DFT results

Task: estimate the DFT-PBEsol result for the TiHfN (001) surface in No. 12 (19.4-Å-thick slab).
Answer: γ_surf 2.13 J m⁻²

Task: estimate the r²SCAN+D3(BJ) result for PtSeS in P3m1.
Answer: mixing energy relative to PtSe2 and PtS2 in the P-3m1 structure 11.64 meV atom⁻¹

Task: estimate the WC result for Ag-site Hg in chalcopyrite GaAgS2 (substituted fraction x = 1/8) (remark: doubtful: it includes the strain energy of another functional's geometry).
Answer: substitution energy 1.07 eV

Task: estimate the DFT-PBEsol result for a neutral Ta-on-Ge antisite in Ta4AlGe in I422 (24-atom cell).
Answer: electronic density of states near the Fermi level (within about 0.4 eV) 0.711 states/eV per atom

Task: estimate the optPBE-vdW result for Zn-site Mg in Al2ZnPtCa in No. 107 (substituted fraction x = 1/9).
Answer: electronic density of states near the Fermi level (within about 0.4 eV) 0.489 states/eV per atom

Q: What does hybrid DFT (HSE06) give for Pt-site Pd (11-fold site) in AlPt5Hf in No. 123 (substituted fraction x = 1/20)?
A: The electronic density of states near the Fermi level (within about 0.4 eV) is 0.239 states/eV per atom.

Task: estimate the DFT (r2SCAN) result for the LaCa5N4 (100) surface in No. 12 (7.6-Å-thick slab).
Answer: vacuum work function 3.17 eV

Task: estimate the PET-OMat-S (machine-learned potential) result for Pt substituting for Pd (5-fold site) in MgPd4Sn2 in R-3m (1 in 16).
Answer: substitution energy 0.09 eV

Q: What does hybrid DFT (HSE06) give for the (100) surface of InSbSe3 in Pnma (10.1 Å film)?
A: The EA is 4.67 eV.

Q: What does hybrid DFT (HSE06) give for neutral O at an interstitial site in AlPd6Ta in No. 123 (calculated in a cell of 32 atoms)?
A: The electronic density of states near the Fermi level (within about 0.4 eV) is 0.171 states/eV per atom.

Q: What does PET-OMat-S (machine-learned potential) give for La5PAs4 in Immm?
A: The modulus of rigidity (Hill average) is 36.93 GPa, the modulus of elasticity (Hill average) is 92.94 GPa, the ν_H is 0.258, the polycrystalline longitudinal sound velocity is 4.417 km/s, the transverse acoustic velocity v_T in polycrystalline form is 2.521 km/s and the Debye temperature (elastic) is 270.6 K.

Q: What does DFT-PBEsol give for FeLi2SiO4 in No. 31?
A: The calculated widest DOS gap near the Fermi level E_F is 1.358 eV and the calculated energy separation between the highest filled and lowest empty states is 0.144 eV.

Q: What does DFT-PBEsol give for Pt2IrCo3Ti2 in No. 12?
A: The electronic density of states near the Fermi level (within about 0.4 eV) is 0.929 states/eV per atom, the spin polarization around the Fermi energy is -30.20 %, the modulus of rigidity (Hill average) is 135.7 GPa, the modulus of elasticity (Hill average) is 326.6 GPa, the maximum phonon frequency at Γ (simulation cell) is 290.1 cm^-1 and the maximum spin magnetic moment on a single atom is 0.946 μB.

Task: estimate the HISS result for Fe2AgS3 in P21/c.
Answer: net magnetization 1.00 Bohr magnetons per atom

Task: estimate the DFT (r2SCAN) result for a neutral Sc vacancy (next to 1 As and 5 S) in Sc4AsS3 in No. 139 (calculated in a cell of 32 atoms).
Answer: mean outward NN displacement Δr around the defect 0.015 angstrom and maximum host-atom displacement Δr_max 0.066 angstrom

Task: estimate the GAM result for SnSc2 in No. 129.
Answer: electronic density of states near the Fermi level (within about 0.4 eV) 1.031 states/eV per atom